Task: estimate the ωB97X-D3(BJ) result for the transition structure for formation of MoOClF3 and BCl2F via gas-phase ligand exchange of MoOF4 with BCl3 (step 1 of 2 on the singlet surface).
Answer: B-F bond distance (bond that forms during the reaction) 1.81 Å and Mayer bond order (MBO) of the B–F bond created during the reaction 0.39